| crystal | space group | observed | method | remark | result |
|---|---|---|---|---|---|
| tetragonal AlAcSr$_2$O$_5$ | #140 | - | HSE06 | - | calculated band gap 5.73 eV |
| orthorhombic Al$_5$Ag$_6$Mg | #65 | - | r2SCAN | - | mean Bader basin volume (Mg) 5.8 Å³; mean Bader basin volume (Ag) 21.1 Å³; mean Bader basin volume (Al) 13.3 Å³ |
| orthorhombic Sn$_3$InMg | #40 | - | r2SCAN | - | unscreened plasma energy of free electrons 3.08 eV; least unscreened plasma energy over polarisations 2.05 eV; lowest plasmon 12.56 eV; plasmonic quality −ε1/ε2 at 633 nm 0.14; sunlight absorbed by an opaque piece 36 %; daylight through a 10 nm film 13 % |
| LiSrN | Pnma | - | r²SCAN + SOC | - | valence spin splitting 0.00 meV; valence spin splitting coefficient α 0.00 eV Å; conduction spin splitting 0.00 meV; conduction spin splitting coefficient α 0.00 eV Å |
| LiCuNiF6 | P42nm | - | r²SCAN+U | - | energy above hull 0.0 meV/atom; density 4.31 g/cm³ |
| monoclinic CrFeTe$_4$ | #10 | - | HSE06 | - | calculated band gap 0.00 eV |
| tetragonal Mg$_2$BaSb$_2$ | #139 | - | r²SCAN + SOC | - | valence spin splitting 0.00 meV; valence spin splitting coefficient α 0.00 eV Å; conduction spin splitting 0.00 meV; conduction spin splitting coefficient α 0.00 eV Å |
| LaRh2Ge | Cmcm | - | r2SCAN | - | permittivity at 633 nm (ε1) 3.9; permittivity at 633 nm (ε2) 21 |
| monoclinic PrLaRb$_2$O$_4$ | #10 | - | r²SCAN shifted to the HSE06 gap | 4f levels left out | onset of direct absorption at 1 per μm 4.83 eV; calculated onset above band gap 0.13 eV; onset of direct absorption at 10 per μm 5.34 eV; direct absorption at 589 nm 0.00 per μm; efficiency of an ideal solar cell 0.5 μm thick by direct absorption 0.0 % |
| rhombohedral Pb$_3$Na$_6$P$_4$S$_{16}$ | #160 | Pb3Na6P4S16 (α (trigonal)): density 3.439 g/cm³ (173 K, from X-ray cell) | r2SCAN | - | shear modulus 14.1 GPa; Young's modulus 35.6 GPa; Poisson ratio 0.26; density 3.41 g/cm³; hydrostatic bulk modulus 24.7 GPa; universal anisotropy index 0.12 |
| hexagonal GaCuLa | #194 | - | r2SCAN | - | field gradient Vzz (La) -5.90 ×10²¹ V/m²; field gradient's asymmetry (La) 0.00; quadrupole coupling size (La) 29.4 MHz; highest NQR line (La) 6.29 MHz; field gradient Vzz (Cu) 7.70 ×10²¹ V/m²; field gradient's asymmetry (Cu) 0.00 |
| monoclinic AlZnF$_5$ | #15 | - | r2SCAN | - | energy above hull 43 meV/atom; cohesive energy 4.63 eV/atom; density 3.90 g/cm³ |
| monoclinic Ga$_6$Sr$_5$O$_{14}$ | #14 | - | r2SCAN | - | shear modulus 37.5 GPa; Young's modulus 99.6 GPa; Poisson ratio 0.33; density 4.93 g/cm³; hydrostatic bulk modulus 94.6 GPa; universal anisotropy index 1.1 |
| triclinic Cu$_5$O$_{10}$P$_2$ | #2 | - | r²SCAN shifted to the HSE06 gap | - | refractive index at 589 nm (at 34° from a) 1.89; refractive index at 589 nm (at 38° from c) 2.00; refractive index at 589 nm (at 46° from b) 2.13 |
| monoclinic C$_{10}$H$_9$ClCuN$_2$O$_5$ | #12 | - | r²SCAN+rVV10 | - | other spins edge below the valence band top 0.82 eV; other spins edge above the conduction band bottom 0.06 eV |
| hexagonal BeNa$_6$S$_4$ | #186 | - | r2SCAN | - | volume 20.1 Å³/atom |
| hexagonal Bi$_5$ZrY$_3$ | #193 | - | r²SCAN+rVV10 | - | colour CIELAB (L*) 80; colour CIELAB (a*) -1; colour CIELAB (b*) 4; colour CIELAB (C*) 4 |
| Cs4MgCl6 | R-3c | - | r²SCAN+rVV10 | - | hole mass (in the ab plane) 17 m_e; hole mass (along c) 21 m_e |
| YPdGa3 | Pnma | - | r2SCAN | - | interband ε2 (3 eV) 17; interband ε2 (5 eV) 7.1 |
| MgTiCu4 | P4/mmm | - | r2SCAN | - | bulk modulus 115 GPa |
| Sr2Cu3O5 | Cmmm | - | HSE06 | - | sizes of the largest moments within atomic spheres (Cu) 0.67 μB |
| MoCo2Zn2 | Cmmm | - | r2SCAN | - | quadrupole coupling size (Co) 23.8 MHz; highest NQR line (Co) 5.10 MHz; field gradient Vzz (Zn) -1.70 ×10²¹ V/m²; field gradient's asymmetry (Zn) 0.05; quadrupole coupling size (Zn) 5.02 MHz; highest NQR line (Zn) 1.51 MHz |
| monoclinic LaRbCs$_2$F$_6$ | #14 | - | r2SCAN | - | energy above hull 23 meV/atom; cohesive energy 4.65 eV/atom; density 4.18 g/cm³ |
| YGa6Al5 | Cmmm | - | r2SCAN | - | plasma frequency 7.02 eV; rms Fermi velocity 9.53 ×10⁵ m/s; resistivity times mean free path 10.2 ×10⁻¹⁶ Ω m²; lowest plasma frequency 6.71 eV; highest plasma frequency 7.27 eV; resistivity times mean free path along best axis 9.63 ×10⁻¹⁶ Ω m² |